Simulation summary

rev-vdW-DF2 predicts that Au_5 on ML 1T-HfS₂ (putative global minimum, unreacted with the surface) (remark: the same calculation in r2SCAN+rVV10 missed its lab check; rests on an intact structure that is metastable against reacting with the surface) has a binding energy per atom relative to isolated adatoms (positive = bound) of 1.08 eV and an energy required to detach a single atom from the cluster onto the bare surface as an isolated adatom of 1.53 eV.